{"formula": "clean Si(001)-(2×1)", "case": "reaction SiH2Br2(g) → SiH2Br* + Br* (dissociative adsorption; the two halves go to the two atoms of one dimer) at whichever two nearby dimer atoms give the lowest path (bare Si and bare Si), periodic surface cell, 2.36 nm²", "xc": "HSE06-D3(BJ)//r2SCAN+rVV10", "remark": "r2SCAN+rVV10 missed its lab check on barriers", "E_a (relative to the adsorbed state) [eV]": 0.03, "transition-state energy relative to the separated reactants [eV]": -0.73, "barrier for the reverse reaction [eV]": 2.06}
{"formula": "a-SiO₂ with a surface OH coverage of 4.1 per nm²", "case": "reaction AsH3 → AsH2* + H* (with the H going to the surface's O, opening one of the surface's Si-O bonds), simulation cell cross-section 1.45 nm²", "xc": "r2SCAN+rVV10", "remark": "this method missed its lab check on barriers; one patch of a glass that a learned potential made; the slab has a lower form", "activation energy E_a referenced to the adsorbed state [eV]": 2.23, "transition-state energy relative to the separated reactants [eV]": 1.81}